## ZrSiC2 (10-10) (#186), t_film = 5.7 Å
r2SCAN results
E_vac − E_CBM: 2.77 eV

## Sn3S2Se4 (#8)
HSE06@PBE results
calculated band-gap energy: 1.18 eV